a free-standing (111) film of 5 cation layers cut from polar orthorhombic (Pca21) HfO2, polar axis c, with 1 × (3 O replaced by 2 N) on each face per 45 Å² cell
functional: r²SCAN+rVV10
remark: not checked against measurements; includes the effect of the field from its faces' net charge
excess stress per surface in the direction of the 7.11 Å cell edge (positive values tensile): 3.55 N/m
excess stress per surface transverse to the 7.11 Å cell edge (positive values tensile): 0.70 N/m
per-face excess shear stress magnitude along the 7.11 Å cell vector: 0.44 N/m